First-principles data

Q: What does MACE-MPA-0 (machine-learned potential) give for YZrB4 [P6/mmm, No. 191] (superlattice, 1/1 stacking)?
A: The bulk modulus B_0 is 224 GPa.

Q: What does PET-OMat-S (machine-learned potential) give for Sr2RhAl [R3m, No. 160]?
A: The bulk modulus B_0 is 30 GPa.